Within r2SCAN, intermetallic SrYPd (P21/c) is found to have a density ρ of 5.17 g/cc, a decomposition energy (negative if stable) of 126 meV atom⁻¹, a cohesion energy of 3.83 eV atom⁻¹ and a density of states at the Fermi energy of 0.69 per eV per atom.

Gd2W4O15 (P21/c) was studied in r²SCAN+U (remark: without scattering by spins), where its lattice thermal conductivity along the a axis at 300 K from the Boltzmann transport equation with r2SCAN+U equals 1.19 W/mK, its lattice contribution to the thermal conductivity along b at 300 K (Peierls–Boltzmann equation, r2SCAN with a Hubbard U correction) equals 1.06 W/mK, its c-axis lattice thermal conductivity at 300 K from the Boltzmann transport equation with r2SCAN+U equals 0.81 W/mK, its largest eigenvalue of κ_lat (r2SCAN+U, phonon BTE, T = 300 K) equals 1.19 W/mK and its average κ_L at 300 K without isotope scattering (r2SCAN+U, phonon BTE) equals 1.01 W/mK.

Within r2SCAN, V2Cr2C3 (C2/m) is found to have a formation energy from the elements of -0.31 eV atom⁻¹.

Within r2SCAN, copper scandium sulfide (CuSc5S8) (F-43m) is found to have a bulk elastic modulus of 80 GPa.

pyrochlore dysprosium stannate (temperature: 300) was studied in r2SCAN, where its c-axis κ_lat at 300 K from first-principles Boltzmann transport (r²SCAN) equals 3.41 W/mK.

Ta6W5Os (Immm) was studied in r²SCAN+rVV10, where its bulk elastic modulus equals 275 GPa.

Within DD-RSH-CAM with spin-orbit coupling, Cu2BeSiTe4 (I-4) is found to have a calculated band-gap energy of 1.26 eV.

lithium gallium molybdenum oxide (LiGaMo2O8) (P-1) was studied in Slack's formula on r²SCAN's elastic constants, where its lattice thermal conductivity at 300 K from the Slack model equals 1.93 W/mK.

Within r2SCAN, the (1 1 0) face of intermetallic Hf4CdZn (Cmmm) is found to have an electron work function of 3.84 eV.

Within r²SCAN+rVV10, Ge2TeSe (R-3m) is found to have an atomic volume of 24.0 Å^3/atom.

Within phonons alone in r²SCAN, at 300 K, calcium copper silicide (Ca2CuSi) (Amm2) is found to have a r2SCAN electron mean free path at 300 K of 8.4 nm.

Within r2SCAN, Fe6Co (R-3m) is found to have an average interband ε_2 from 800 to 2500 nm of 24.6, an average 700–1350 nm optical absorption per particle volume for a small spherical nanoparticle in water of 5.7 μm² per μm³ and an average 400–700 nm optical absorption per particle volume for a small spherical nanoparticle in water of 14.9 μm² per μm³.

Within HSE06, of the electrons alone, at long wavelengths, Cd2Nb2O7 (cadmium niobate) (Fd-3m) is found to have a birefringence Δn of 0.000 and a refraction index of 2.287.

intermetallic ScRu3Al2 (Cmmm) was studied in Meep, on r²SCAN, where its extinction ratio of the wire grid at 193 nm equals 20.9 dB and its transmission of the wire grid at 193 nm equals 30 %.

scandium titanium nitride (Sc2Ti2N3) (C2/m) was studied in isotropic Eliashberg theory in PBEsol, where its superconducting critical temperature T_c from the isotropic Eliashberg equations equals 0.0 K.

neodymium tantalum oxide (NdTa3O9) (P21/m) was studied in r²SCAN+rVV10, where its formation energy from the elements equals -3.35 eV atom⁻¹.

The (1 0 2) face of intermetallic Fe2Al9 (P21/c) was studied in r2SCAN, where its electron work function equals 4.28 eV.

Within PBEsol, Ti4Cd3 (I4/mmm) is found to have a magnetization M of 0.00 μB per atom.

Within r²SCAN+rVV10, the (01-15) face of BiSb (bismuth antimonide) (R3m) is found to have a surface energy σ of 0.45 J/m².

The (102) surface of Fe2Pt (I4/mmm) was studied in r2SCAN, where its electron work function equals 4.51 eV.

Within r2SCAN, intermetallic Nd2Pt3Sn5 (Cmc21) is found to have a r2SCAN superconducting coherence length in the clean limit of 1942 nm, a London magnetic penetration depth of the defect-free crystal from r2SCAN of 116 nm, a λ⟨ω²⟩ (r2SCAN) of 48 meV² and an ω_log (r2SCAN) of 9.1 meV.

intermetallic Mg8Ag (Cmcm) was studied in HSE06, intrinsic part, bands filled at 300 K, where its spin Hall conductivity (HSE06) equals 82 ħ/e S/cm.

chalcopyrite CdSiAs2 (I-42d) was studied in Boltzmann equation in r²SCAN, where its r2SCAN BTE coherent share of κ_lat at 300 K equals 1.53 %, its ratio of maximum to minimum directional lattice thermal conductivity at 300 K from the Boltzmann transport equation with the r2SCAN functional equals 1.12, its r2SCAN BTE phonon thermal conductivity κ_ph in the direction of poorest heat conduction at 300 K equals 7.04 W/mK, its mean ratio of phonon line width to phonon frequency at 300 K (DFT-BTE, r2SCAN) equals 0.99 %, its orientation-averaged phonon thermal conductivity at 300 K from r²SCAN Boltzmann transport calculations equals 7.60 W/mK and its average lattice thermal conductivity at 300 K for a grain size of 50 nm (r2SCAN) equals 2.4 W/mK.

Within r2SCAN, the (1 1 -1) face of Ga2Si2O7 (C2/c) is found to have a surface energy σ of 0.88 J/m².

LaCuOS (lanthanum copper oxysulfide) (P4/nmm) was studied in HSE06+D3, where its formation energy from the elements equals -2.29 eV atom⁻¹.

Within Meep, on r²SCAN, magnesium titanium oxide (MgTi2O4) (R3m) is found to have an extinction ratio of the wire grid at 248 nm of 5.9 dB and a transmission of the wire grid at 248 nm of 80 %.

Within isotropic Eliashberg theory in r²SCAN, Ti3Al (trititanium aluminide) (P63/mmc) is found to have an isotropic Eliashberg T_c (r2SCAN, SOC-corrected where applicable) of 0.0 K.

Within HSE06, Cu2MgGeTeSe3 (Cm) is found to have a calculated band-gap energy of 1.05 eV.

Within HSE06, TeSeBr (P-1) is found to have a calculated smallest direct band-gap energy E_g,dir of 0.56 eV.

Within r2SCAN, the (221) surface of CaPb3 (Pm-3m) is found to have a surface energy σ of 0.51 J/m².

Within r2SCAN, LaMnPN (P4/nmm) is found to have a formation energy from the elements of -0.94 eV atom⁻¹.

Within PBEsol, the (001) surface of TbScGe (I4/mmm) is found to have a surface energy σ of 0.94 J/m².